Calculated properties

DFT (r2SCAN) run on InGaZnO4 in the amorphous phase, Zn atom (with a share of the trapped electrons; neighbours O at 1.99, 2.04, 2.04 and 2.19 Å; nearest metal In at 2.67 Å; 2.19 Å from the defect) at an O vacancy holding one H (charge -1; as H on metal; the missing O was bonded to 2 In, 1 Ga and 1 Zn; nearest metals In at 2.1 Å, Ga at 2.1 Å, Zn at 2.2 Å, In at 2.3 Å and Zn at 3.3 Å) (remark: such values missed their lab check; a learned potential made the glass; it may ionize in a larger cell; metals trap two of the electrons, and in HSE06 such forms are almost never as stable as charge +1) finished: ⁶⁷Zn NQCC (C_Q) = 9.0 MHz, asymmetry ηQ of the quadrupole coupling tensor = 0.34